{"compound": "V2NbHfO8", "space_group": "Pmmm", "method": "PBEsol", "mean atomic volume [Å3/atom]": 10.9}
{"compound": "Fe3C", "system": "film, in (100) orientation,, about 8 Å thick", "method": "r2SCAN", "total magnetic moment per atom [μB/atom]": 1.86}
{"compound": "umangite (Cu3Se2)", "system": "(100) facet, 6.4 Å film", "method": "PBE", "surface energy per unit area [J/m2]": 0.89}
{"compound": "AlBNP", "space_group": "P-6m2", "system": "Si substituting for Al, 25% Si", "method": "r²SCAN+D3(BJ)", "lattice parameter along the a axis [angstrom]": 3.120, "lattice constant c [angstrom]": 6.304, "average of the 3 shortest interatomic distances from the doping site [angstrom]": 1.745, "volume change per atom [%]": -9.572}
{"compound": "Li2AgSn", "space_group": "Fm-3m", "system": "(110) surface, 6.7 Å film", "method": "PBE", "theoretical band-gap energy [eV]": 0.00}
{"compound": "WAs2", "space_group": "C2/m", "system": "neutral As vacancy (8-fold site), 36-atom cell, As-rich", "method": "r2SCAN", "remark": "doubtful: it includes the strain energy of another functional's geometry", "formation energy E_f [eV]": 1.89}
{"compound": "ZrHf2Se6", "space_group": "C2/m", "method": "PBE+D3(BJ)", "E_f [eV per atom]": -1.34}
{"compound": "ordered Ta0.5Nb0.5S2", "space_group": "P2/m", "system": "atomically thin sheet, 2 layers", "method": "PBE+D3(BJ)", "cleavage energy Ecl [J/m2]": 0.61}
{"compound": "Ni8Nb3", "space_group": "C2/m", "method": "PBE", "average distance d_avg from Ni to the 12 nearest atoms [angstrom]": 2.613}
{"compound": "Ga6PAs2Sb3", "space_group": "Pm", "method": "PBE", "average distance d_avg from Ga to the 4 nearest atoms [angstrom]": 2.576}
{"compound": "NbYO4", "space_group": "P21", "system": "V(O)^0 center (site 1 of 4), 24-atom cell, from the pure elements", "method": "revPBE", "formation energy E_f [eV]": 5.28}
{"compound": "WO3", "space_group": "Pm-3m", "system": "H(i)^0 center, 32-atom cell", "method": "PBEsol", "net spin magnetization integrated over the cell [Bohr magnetons]": 0.970, "largest single-site spin moment (m_max) [Bohr magnetons]": 0.355}
{"compound": "PbSiGe6", "space_group": "Amm2", "method": "rSCAN", "remark": "doubtful: it includes the strain energy of another functional's geometry", "E_f [eV per atom]": 0.13}
{"compound": "MoWS4", "space_group": "P-6m2", "method": "r²SCAN+D3(BJ)", "lattice parameter along the a axis [angstrom]": 3.169, "lattice constant c [angstrom]": 12.37}
{"compound": "CoFe3B2 (110) surface", "space_group": "Fmm2", "system": "8.8 Å film", "method": "r2SCAN", "remark": "doubtful", "WF [eV]": 4.24}
{"compound": "TiSiC2 (11-20) surface", "space_group": "P63mc", "system": "6.4 Å film", "method": "PBE", "E_vac − E_CBM [eV]": 3.64}